Calculated properties

the aqueous cleavage of the Si-O bond of Si(OH)2F-OSiH3 (a cluster model of SiO2) by HF2⁻, 2 further explicit waters, etchant at 1 mol/L, associative path; ωB97M-V/SMD//B3LYP-D4 (remark: this method missed its lab check); Gibbs energy of the reactant complex relative to the separated reactants (25 °C) 5.3 kJ/mol; Gibbs energy of the first transition state relative to the separated reactants (Si-F forms, 25 °C) 19.6 kJ/mol; Gibbs energy of the first intermediate relative to the separated reactants (adduct, 25 °C) 8.0 kJ/mol; Gibbs energy of the second intermediate relative to the separated reactants (adduct, 25 °C) 26.0 kJ/mol; Gibbs energy of the product complex relative to the separated reactants (25 °C) -6.7 kJ/mol